1. KHI<sub>2</sub> [I4/mcm]: GGA-PBEsol enthalpy of formation -0.9 eV atom⁻¹
2. CdBe<sub>3</sub>STe<sub>3</sub> [R3m]: PET-MAD-S 1.6 (machine-learned potential) cell volume per atom 23 Å3/atom
3. KAuI2 [C2/m]: r²SCAN low-frequency dielectric constant 4
4. Au<sub>5</sub>In [P4/mmm]: PET-OMAD-S (machine-learned potential) enthalpy of formation -0.1 eV atom⁻¹
5. YPb<sub>2</sub>SbO<sub>6</sub> [C2/m], +3% shear strain between [001] and [010]: r2SCANh+SOC total energy per atom referenced to zero strain 2.701 meV atom⁻¹, shear component of the stress tensor 2.027 GPa
6. KAlO2 [P-3m1]: RPA@r2SCAN enthalpy of formation -2.6 eV atom⁻¹; vs experiment: KAlO2 (Pbca): formation enthalpy = -1141 kJ/mol (298 K)
7. SrCu<sub>2</sub>GeP [I4mm]: MACE-MPA-0 (machine-learned potential) shear modulus (VRH average) 39.92 GPa, E<sub>VRH</sub> 100.8 GPa, C<sub>11</sub> 133.1 GPa, C<sub>12</sub> 24.04 GPa, C<sub>13</sub> 53.53 GPa, C<sub>33</sub> 107.4 GPa
8. ordered GaSe<sub>0.75</sub>S<sub>1.25</sub> [P1], -2.4% biaxial strain in the (001) plane: r²SCAN a 6.353 angstrom, lattice constant b 7.152 angstrom, lattice parameter c 7.538 angstrom, mass density 3.944 g/cc, average nearest-neighbor distance ⟨d<sub>NN</sub>⟩ 2.263 angstrom, minimum distance from Ga to its nearest neighbors 2.186 angstrom
9. YCuBC [P4/nmm]: GGA-PBEsol lowest zone-center optical phonon frequency (negative if imaginary) 124.6 cm-1, phonon-limited basal-plane resistivity at 300 K 20.80 uOhm cm, e-ph resistivity at 300 K (I ∥ c) 40.92 uOhm cm, total EPC strength λ 0.480, mean free path of electrons at 300 K 7.996 nm
10. Rb2CdF2I2 [I4/mmm]: BEEF-vdW electron effective mass m* 0.45 m_0
11. Mo<sub>4</sub>GaGe [P4/mmm]: optB88-vdW electronic DOS in a window of about ±0.2 eV centered on the Fermi energy 0.708 states/eV per atom
12. Mg<sub>2</sub>Y<sub>6</sub>Ga<sub>3</sub>Si [I4mm], -0.8% biaxial strain in the (001) plane: r²SCAN a 5.097 angstrom, lattice parameter c 22.00 angstrom, mass density 4.761 g/cc, average nearest-neighbor distance ⟨d<sub>NN</sub>⟩ 3.089 angstrom, minimum distance from Y to its nearest neighbors 3.037 angstrom, distance from yttrium to the furthest atom in its first coordination sphere 3.604 angstrom